DFT results

otherwise clean Ge(111)-2×2 with adatoms, reaction Br* + H* → HBr(g) (recombinative desorption) at an adatom and the nearest rest atom (Ge-Br and Sn-H), slab model with a 1.66 nm² lateral cell; r2SCAN+rVV10; d(Br–H) at the TS (bond formed): 1.69 angstrom; d(Sn–H) at the TS (bond cleaved): 2.02 angstrom; d(Ge–Br) at the TS (bond cleaved): 2.91 angstrom; νi(TS), lower bound: 163 1/cm
diamond(001)-2×1 with H on all other surface sites, reaction Br* + H* → HBr(g) (recombinative desorption) at the two atoms of one dimer (C-Br and C-H), slab model with a 1.01 nm² lateral cell; r2SCAN+rVV10 (remark: the saddle covers only part of the step; the saddle may be that of another motion; the surface rearranged as it relaxed); d(Br–H) at the TS (bond formed): 1.46 angstrom; d(C–H) at the TS (bond cleaved): 2.21 angstrom; d(C–Br) at the TS (bond cleaved): 3.62 angstrom; νi(TS), lower bound: 23 1/cm